rock salt ZnO with Al on 8.33% of the cation sites and compensating vacancies on 4.17% of the cation sites (stress-free, one quasi-random Zn42Al4O48 cell) was studied in DFT (PBEsol) (remark: the same calculation in r2SCAN+rVV10 missed its lab check), where its energy relative to the wurtzite-type (B4) structure equals 156.6 meV per formula unit. GaN with dual cation substitution by Zn (6.25%) and W (2.08%) in the layered-hexagonal (h-BN-type) phase, layers held planar (cell and ions relaxed to zero stress, single Ga$_{44}$Zn$_3$WN$_{48}$ SQS cell) was studied in r2SCAN+rVV10 (remark: not checked against measurements), where its energy relative to the wurtzite-type (B4) structure equals 429.7 meV per formula unit.